Calculated properties

compound  space group  system  functional  calculated E_gap [eV]
CaCdF₄ (calcium cadmium fluoride)  P4/mmm  1 + 1 superlattice  WC  4.2